Simulation summary

α-lead orthovanadate by HSE06 → calculated band gap 4.08 eV
orthorhombic Sr<sub>2</sub>Pt<sub>2</sub>GaAl (#72) by r²SCAN → plasma frequency 4.59 eV, rms Fermi velocity 5.61 ×10⁵ m/s, resistivity times mean free path 14.2 ×10⁻¹⁶ Ω m², lowest plasma frequency 2.14 eV, highest plasma frequency 5.44 eV, resistivity times mean free path along best axis 10.4 ×10⁻¹⁶ Ω m²